PET-OMat-S (machine-learned potential) predicts that Na2AgCu3Cl6 [P31m] has a bulk modulus K of 32 GPa.

PBE predicts that KMg₄AsO₃ [P-6m2] has an effective mass of electrons of 0.17 m0.

PBE gives the CoNiSi₂ (100) surface [Pmn2₁] (t_film = 4.8 Å) a density of states N(E) averaged over approximately EF ± 0.2 eV of 0.598 states/eV per atom.

PBE gives a neutral hydrogen interstitial in La₅Sb₃ [P6₃/mcm] (supercell of 32 atoms) a density of states N(E) averaged over approximately EF ± 0.4 eV of 0.885 states/eV per atom.

PBEsol predicts that the Ru₂N (11-20) surface [R-3m] (t_film = 6.8 Å) has a γ_surf of 2.17 J/m².

HSE06@PBE predicts that the quartz-type GeO₂ (0001) surface (t_film = 5.7 Å) has an ionization potential of 9.53 eV.

PBE gives ZrTiSi2 [Pmn21] a length of lattice vector a of 3.728 Å, a unit-cell parameter b of 6.771 Å, a c of 5.183 Å, a density of 4.957 g/cm³, an average nearest-neighbour interatomic distance of 2.545 Å and a min. internuclear distance of 2.443 Å.

LAK predicts that substitutional zinc on the gallium site in Fe₆Ga₂C [P4/mmm] (Zn doping level: 25%) has a density of states N(E) averaged over approximately EF ± 0.4 eV of 0.586 states/eV per atom, an electron spin polarization in an energy window around EF of -40.39 %, a cell spin magnetic moment of 28.87 μ_B and a highest spin magnetic moment among all atomic sites of 2.775 μ_B.

PBE gives a neutral vacant oxygen site (site 3 of 6) in MgZn₅O₆ [P3m1] (supercell of 36 atoms) an average outward breathing displacement of the defect's nearest neighbours of -0.073 Å and a max. displacement of host atoms of 0.310 Å.

PBEsol gives CuAgIn₂S₄ [Ama2] a density of 4.918 g/cm³, an average nearest-neighbour interatomic distance of 2.340 Å, a length of lattice vector a of 7.937 Å, a unit-cell parameter b of 7.913 Å, a c of 11.38 Å and an average bond length from Ag to its 4 closest atoms of 2.465 Å.

LDA+U gives the VNbO₄ (100) surface [I-4m2] (t_film = 5.8 Å) a density of states N(E) averaged over approximately EF ± 0.2 eV of 0.165 states/eV per atom, an electron spin polarization in an energy window around EF of 23.50 % and a highest spin magnetic moment among all atomic sites of 1.655 μ_B.

PBEsol predicts that a neutral vacant phosphorus site (site 1 of 2) in Al₆P₅N [P31m] (36-atom supercell, referenced to the pure elements) (remark: doubtful) has an E_f of 3.44 eV.